Simulation summary

Crystal  Space group  System  Theory  Remark  Result
monoclinic GaIn5NAs5  #8  -  r2SCAN  -  shortest distance from In to its first shell of neighbours 2.235 Å; longest distance from In to its first shell of neighbours 2.717 Å
trigonal platinum zirconium tin selenide (PtZrSnSe6)  #149  -  r²SCAN+rVV10  -  lattice constant a 6.489 Å; lattice constant c 6.305 Å; density 6.348 g/cm³; mean distance to the nearest neighbour 2.576 Å
tetragonal Pd-Ni-Au compound Pd9Ni2Au  #123  -  PBEsol  -  volume 14 Å³ per atom
tetragonal Fe2TeSe6  #136  -  rSCAN  -  magnetic moment 0.7 μB per atom
monoclinic Sr2Ba2Mg2P2BiSb  #8  -  HSE06  doubtful: it includes the strain energy of another functional's geometry  formation energy -1.0 eV per atom
hexagonal hafnium cobalt germanide (HfCo6Ge6)  #191  -  MS0  -  density of states within about 0.4 eV of the Fermi level 0.451 states/eV per atom
orthorhombic SnGe3C  #44  -  r2SCAN  -  lattice constant a 3.245 Å; lattice constant b 21.92 Å; lattice constant c 5.262 Å; density 6.186 g/cm³; mean distance to the nearest neighbour 2.272 Å
monoclinic Sn3VS3Se5  #6  -  HSE06  -  magnetic moment 0.1 μB per atom
EuNiGa6  P4/mmm  -  PBEsol  -  elastic Debye temperature 304.0 K
cubic Sc-Ni compound ScNi2  #227  +2% uniaxial strain along [001], other dimensions held  r2SCAN  -  mean distance to the nearest neighbour 2.562 Å; shortest distance from Sc to its first shell of neighbours 2.844 Å; longest distance from Sc to its first shell of neighbours 2.985 Å
monoclinic SnNaF2I  #11  -  PBEsol  -  theoretical band gap 2.7 eV
rhombohedral magnesium cadmium tungsten oxide (Mg3CdWO6)  #160  -  PET-OMat-S (machine-learned potential)  -  shear modulus (Hill average) 30.59 GPa; Young's modulus (Hill average) 84.03 GPa; elastic constant C11 165.5 GPa; elastic constant C12 124.3 GPa; elastic constant C13 54.82 GPa; elastic constant C33 202.1 GPa
orthorhombic Ta-Rh-Co compound TaRh2Co  #40  -  PBEsol  -  theoretical band gap 0.0 eV
orthorhombic CaSO  #44  -  HSE06  -  formation energy -1.8 eV per atom
Cd3HgS4  Amm2  +0.75% biaxial strain in the (010) plane  HSE06  -  onset of strong absorption (10 per μm) 3.222 eV; reflectance at 589 nm 19.16 %; refractive index at 589 nm 2.531; extinction coefficient at 589 nm 0.234; refractive index at 193 nm 2.325; extinction coefficient at 193 nm 1.185
PbHg2ZnTe4  R3m  -  WC  -  hole mass (harmonic mean over directions) 0.233 m_e